{"compound": "ZnO", "space_group": "P3m1", "method": "DFT (PBEsol)", "lowest optical phonon at the zone centre (negative if imaginary) [cm⁻¹]": 37.22}